compound & symmetry & experimental value & theory & result \\
\hline
barium actinium neptunium nitride BaAcNpN$_4$ & #107 & - & DFT (r2SCAN) & electron density of states mass 16 m_e; effective density of conduction states at 300 K 1.6e+21 per cm³; distance to the next conduction band 0.18 eV; hole mass 2.1 m_e; hole density of states mass 5.9 m_e; effective density of valence states at 300 K 3.6e+20 per cm³ \\
GdLuCu2O2S2 & P4mm & - & DFT (r2SCAN) & electron density of states mass 0.35 m_e; effective density of conduction states at 300 K 5.2e+18 per cm³; distance to the next conduction band of its spin 0.63 eV; hole mass 1.2 m_e; hole density of states mass 2.9 m_e; effective density of valence states at 300 K 1.2e+20 per cm³ \\
SnS (tin monosulfide) & #87 & SnS (orthorhombic, Pnma): hole mass 0.95 m_e (density-of-states) & r2SCAN+rVV10 & electron density of states mass 2.3 m_e; effective density of conduction states at 300 K 8.9e+19 per cm³; distance to the next conduction band 0.59 eV; hole mass 0.45 m_e; hole density of states mass 1.0 m_e; effective density of valence states at 300 K 2.5e+19 per cm³ \\
lithium rhodium fluoride LiRhF$_6$ & #148 & - & DFT (r2SCAN) & electron density of states mass 14 m_e; effective density of conduction states at 300 K 1.4e+21 per cm³; distance to the next conduction band of its spin 0.00 eV; hole mass 30 m_e; hole density of states mass 22 m_e; effective density of valence states at 300 K 2.6e+21 per cm³ \\
Cs$_3$Ge$_2$Br$_9$ & #156 & - & r2SCAN+rVV10 & electron density of states mass 0.56 m_e; effective density of conduction states at 300 K 1.1e+19 per cm³; distance to the next conduction band 2.82 eV; hole mass 1.3 m_e; hole density of states mass 2.6 m_e; effective density of valence states at 300 K 1e+20 per cm³ \\
Li5CuSe3 & C2/c & - & DFT (r2SCAN) & electron density of states mass 0.27 m_e; effective density of conduction states at 300 K 3.6e+18 per cm³; distance to the next conduction band 0.29 eV; hole mass 1.1 m_e; hole density of states mass 2.0 m_e; effective density of valence states at 300 K 7.1e+19 per cm³ \\
Co3O2(BO3) & Pbam & - & r2SCAN+U & electron density of states mass 1.4 m_e; effective density of conduction states at 300 K 4.1e+19 per cm³; distance to the next conduction band of its spin 0.04 eV; distance to the conduction bottom of the other spin 0.19 eV; hole mass 1.9 m_e; hole density of states mass 1.2 m_e \\
KSnPS$_4$ & #14 & - & DFT (r2SCAN) & electron density of states mass 0.91 m_e; effective density of conduction states at 300 K 2.2e+19 per cm³; distance to the next conduction band 0.26 eV; hole mass 1.8 m_e; hole density of states mass 3.0 m_e; effective density of valence states at 300 K 1.3e+20 per cm³ \\
C$_{13}$H$_{13}$Br$_3$O$_3$ & #2 & - & r2SCAN+rVV10 & electron density of states mass 8.8 m_e; effective density of conduction states at 300 K 6.6e+20 per cm³; distance to the next conduction band 0.02 eV; hole mass 5.5 m_e; hole density of states mass 5.9 m_e; effective density of valence states at 300 K 3.6e+20 per cm³ \\
RbCuH$_2$F$_8$ & #12 & - & DFT (r2SCAN) & electron density of states mass 8.4 m_e; effective density of conduction states at 300 K 6.1e+20 per cm³; distance to the next conduction band 0.10 eV; hole mass 7.4 m_e; hole density of states mass 11 m_e; effective density of valence states at 300 K 8.8e+20 per cm³ \\
TiGeSe6 & C2/m & - & r2SCAN+rVV10 & electron density of states mass 0.32 m_e; effective density of conduction states at 300 K 4.5e+18 per cm³; distance to the next conduction band 0.28 eV; hole mass 0.78 m_e; hole density of states mass 1.7 m_e; effective density of valence states at 300 K 5.6e+19 per cm³ \\
C$_{22}$H$_{18}$N$_4$O$_4$ & #2 & - & r2SCAN+rVV10 & electron density of states mass 2.8 m_e; effective density of conduction states at 300 K 1.2e+20 per cm³; distance to the next conduction band 0.41 eV; hole mass 48 m_e; hole density of states mass 18 m_e; effective density of valence states at 300 K 2e+21 per cm³ \\
BaAg(SO$_4$)$_2$ & #2 & - & DFT (r2SCAN) & electron density of states mass 10 m_e; effective density of conduction states at 300 K 8.3e+20 per cm³; distance to the next conduction band of its spin 4.66 eV; hole mass 7.1 m_e; hole density of states mass 7.5 m_e; effective density of valence states at 300 K 5.2e+20 per cm³ \\
SrCu2S2 & I41/amd & - & DFT (r2SCAN) & electron density of states mass 0.93 m_e; effective density of conduction states at 300 K 2.3e+19 per cm³; distance to the next conduction band 0.00 eV; hole mass 0.97 m_e; hole density of states mass 2.6 m_e; effective density of valence states at 300 K 1e+20 per cm³ \\
C$_{14}$H$_{12}$Br$_4$ & #2 & - & r2SCAN+rVV10 & electron density of states mass 1.2 m_e; effective density of conduction states at 300 K 3.2e+19 per cm³; distance to the next conduction band 0.54 eV; hole mass 2.1 m_e; hole density of states mass 2.9 m_e; effective density of valence states at 300 K 1.3e+20 per cm³ \\
silver cobalt ruthenium fluoride AgCoRuF$_6$ & #163 & - & r2SCAN+U & electron density of states mass 11 m_e; effective density of conduction states at 300 K 8.8e+20 per cm³; distance to the next conduction band of its spin 1.33 eV; hole mass 22 m_e; hole density of states mass 20 m_e; effective density of valence states at 300 K 2.2e+21 per cm³ \\
KGaCl$_4$ (potassium tetrachlorogallate) & #52 & - & r2SCAN+rVV10 & electron density of states mass 0.57 m_e; effective density of conduction states at 300 K 1.1e+19 per cm³; distance to the next conduction band 0.28 eV; hole mass 4.6 m_e; hole density of states mass 4.2 m_e; effective density of valence states at 300 K 2.2e+20 per cm³ \\
full-Heusler Fe$_2$NbAl & - & - & DFT (r2SCAN) & electron density of states mass 0.80 m_e; effective density of conduction states at 300 K 1.8e+19 per cm³; distance to the next conduction band 0.03 eV; hole mass 0.52 m_e; hole density of states mass 1.7 m_e; effective density of valence states at 300 K 5.6e+19 per cm³ \\
LaSiAs3 & Pna21 & - & DFT (r2SCAN) & electron density of states mass 1.0 m_e; effective density of conduction states at 300 K 2.6e+19 per cm³; distance to the next conduction band 0.00 eV; hole mass 0.68 m_e; hole density of states mass 1.3 m_e; effective density of valence states at 300 K 3.9e+19 per cm³ \\
LiAc2USe6 & R3, rhombohedral & - & r2SCAN+rVV10 & electron density of states mass 8.5 m_e; effective density of conduction states at 300 K 6.2e+20 per cm³; distance to the next conduction band of its spin 0.03 eV; hole density of states mass 25 m_e; effective density of valence states at 300 K 3e+21 per cm³; distance to the next valence band of its spin 0.24 eV \\
francium rubidium platinum oxide FrRb$_2$PtO$_2$ & #58 & - & r2SCAN+rVV10 & electron density of states mass 8.6 m_e; effective density of conduction states at 300 K 6.3e+20 per cm³; distance to the next conduction band of its spin 0.00 eV; hole mass 9.7 m_e; hole density of states mass 11 m_e; effective density of valence states at 300 K 8.7e+20 per cm³ \\
lithium yttrium sulfide LiYS$_2$ & #166 & - & DFT (r2SCAN) & electron density of states mass 1.2 m_e; effective density of conduction states at 300 K 3.5e+19 per cm³; distance to the next conduction band 2.93 eV; hole mass 0.97 m_e; hole density of states mass 2.7 m_e; effective density of valence states at 300 K 1.1e+20 per cm³ \\
cesium actinium uranium telluride Cs$_3$AcU$_2$Te$_6$ & #12 & - & r2SCAN+rVV10 & electron density of states mass 0.69 m_e; effective density of conduction states at 300 K 1.4e+19 per cm³; distance to the next conduction band of its spin 0.24 eV; distance to the conduction bottom of the other spin 0.25 eV; hole mass 9.4 m_e; hole density of states mass 9.7 m_e \\
CsBaVF6 & Imma & - & r2SCAN+U & electron density of states mass 28 m_e; effective density of conduction states at 300 K 3.7e+21 per cm³; distance to the next conduction band of its spin 1.21 eV; hole mass 39 m_e; hole density of states mass 26 m_e; effective density of valence states at 300 K 3.2e+21 per cm³ \\
Na$_2$SnSiO$_4$(CO$_3$) & #11 & - & DFT (r2SCAN) & electron density of states mass 0.61 m_e; effective density of conduction states at 300 K 1.2e+19 per cm³; distance to the next conduction band 1.13 eV; hole mass 44 m_e; hole density of states mass 23 m_e; effective density of valence states at 300 K 2.7e+21 per cm³ \\
francium nickel cobalt fluoride FrNiCoF$_6$ & #74 & - & r2SCAN+U & electron density of states mass 8.2 m_e; effective density of conduction states at 300 K 5.9e+20 per cm³; distance to the next conduction band of its spin 0.08 eV; distance to the conduction bottom of the other spin 3.66 eV; hole mass 2.5 m_e; hole density of states mass 1.8 m_e \\
NpOBr$_4$ & #87 & - & r2SCAN+rVV10 & electron density of states mass 6.7 m_e; effective density of conduction states at 300 K 4.3e+20 per cm³; distance to the next conduction band of its spin 0.00 eV; hole mass 2.0 m_e; hole density of states mass 2.2 m_e; effective density of valence states at 300 K 8.3e+19 per cm³ \\
C$_{28}$H$_{32}$Br$_2$CuN$_8$O$_2$ & #2 & - & r2SCAN+rVV10 & electron density of states mass 13 m_e; effective density of conduction states at 300 K 1.1e+21 per cm³; distance to the next conduction band of its spin 1.75 eV; distance to the conduction bottom of the other spin 1.75 eV; hole density of states mass 18 m_e; effective density of valence states at 300 K 1.9e+21 per cm³ \\
sodium niobium oxide Na$_5$NbO$_5$ & #15 & - & DFT (r2SCAN) & electron density of states mass 0.57 m_e; effective density of conduction states at 300 K 1.1e+19 per cm³; distance to the next conduction band 0.75 eV; hole mass 11 m_e; hole density of states mass 11 m_e; effective density of valence states at 300 K 8.9e+20 per cm³ \\
MnP$_4$O$_{12}$ & #60 & - & r2SCAN+U & electron density of states mass 12 m_e; effective density of conduction states at 300 K 1e+21 per cm³; distance to the next conduction band of its spin 0.00 eV; distance to the conduction bottom of the other spin 0.94 eV; hole mass 28 m_e; hole density of states mass 16 m_e \\
SmF$_3$ (samarium fluoride) & #62 & - & DFT (r2SCAN) & electron density of states mass 5.4 m_e; effective density of conduction states at 300 K 3.1e+20 per cm³; distance to the next conduction band 0.00 eV; hole mass 10 m_e; hole density of states mass 22 m_e; effective density of valence states at 300 K 2.5e+21 per cm³ \\
K$_6$H$_2$ICl$_3$ & #12 & - & r2SCAN+rVV10 & electron density of states mass 0.90 m_e; effective density of conduction states at 300 K 2.1e+19 per cm³; distance to the next conduction band 0.49 eV; hole mass 10 m_e; hole density of states mass 16 m_e; effective density of valence states at 300 K 1.6e+21 per cm³ \\